Calculated properties

With GGA-PBEsol, we obtain for tetragonal ordered AlP<sub>0.25</sub>As<sub>0.75</sub> (I-42m) an elastic stiffness c13 of 57.37 GPa, an elastic stiffness c33 of 112.5 GPa, an elastic stiffness c44 of 53.23 GPa, a polycrystalline Poisson's ratio ν (Hill average) of 0.271, an empirically estimated Vickers hardness of 6.176 GPa and a polycrystalline P-wave velocity of 6.201 km s⁻¹.

Calculations on thortveitite-type scandium disilicate with GGA-PBEsol yield a formation energy per atom of -3.27 eV/atom.

With r²SCAN, we obtain for TiRhIrAl (P4mm) (on the lattice of TiRhCoAl) a ρλ perpendicular to the c-axis of 7.616 10⁻¹⁶ Ω m² and a ρ × λ parallel to the c axis of 30.65 10⁻¹⁶ Ω m².

With DFT-LDA, we obtain for Ru3Ag (P4/mmm) an average volume per atom of 13.9 Å³/atom.

Calculations on HfZrC2 (I41/amd) with WC yield a density of states N(E) averaged over approximately E<sub>F</sub> ± 0.2 eV of 0.143 states/eV per atom.

With r²SCAN, we obtain for GaBAsSb (R3m) (+2.4% biaxial strain in the (0001) plane) a min. optical phonon freq. at Γ (imag. as negative) of 78.84 cm^-1.

With HSE06@PBE, we obtain for trigonal Li<sub>2</sub>ZrN<sub>2</sub> (lithium zirconium nitride) (P-3m1) a theoretical lowest direct bandgap of 3.707 eV.

With PET-OMat-S (machine-learned potential), we obtain for rhombohedral GaAuO<sub>2</sub> (R-3m) an average volume per atom of 12.5 Å³/atom.

Calculations on monoclinic ordered Sr<sub>0.5</sub>Ca<sub>0.5</sub>Mg<sub>2</sub>Sb<sub>2</sub> (C2/m) with AM05 (remark: doubtful) yield an effective mass of electrons of 0.27 m_0.

With GGA-PBE, we obtain for wurtzite CuCl (P63mc) an effective mass of electrons of 0.22 m_0. Experiment gives CuCl (F-43m) an electron mass of 0.41 m_e.

Calculations on hexagonal MoTa<sub>2</sub>N<sub>3</sub> (P-62m) with GGA-PBEsol yield a bulk elastic modulus of 333 GPa.

With GW (G₀W₀@PBE), we obtain for antifluorite potassium sulfide a theoretical lowest direct bandgap of 4.261 eV.

With PW91, we obtain for rhombohedral Y<sub>2</sub>B (R-3m) (at the lattice parameters of Y<sub>2</sub>C) a density of states N(E) averaged over approximately E<sub>F</sub> ± 0.2 eV of 1.758 states/eV per atom and a Fermi velocity averaged over the Fermi surface of 1.893 10⁵ m/s.

Calculations on InAlN2 (R-3m) with PBE0@PBE yield a theoretical lowest direct bandgap of 4.171 eV. In experiments on Al0.5In0.5N (alloy, wurtzite, P63mc), the optical gap is 2.56 eV (film, sputtered on sapphire, degenerate n-type 10^20-10^21 cm-3, Burstein-Moss shifted).

Calculations on tetragonal InPt<sub>5</sub>P (P4/mmm) with r²SCAN yield a density of states N(E) averaged over approximately E<sub>F</sub> ± 0.2 eV of 0.173 states/eV per atom.

With GW (G₀W₀@PBEsol), we obtain for tetragonal ordered TiPtGe<sub>0.5</sub>Si<sub>0.5</sub> (P-4m2) (+4.5% shear, axes [001] and [110]) a theoretical band gap of 1.06 eV.